{"compound": "CdTe5", "space_group": "Pmna", "system": "uniaxial [010] strain of +1%", "method": "PBEsol+D3(BJ)", "electronic density of states near the Fermi level (within about 0.4 eV) [states/eV per atom]": 0.510}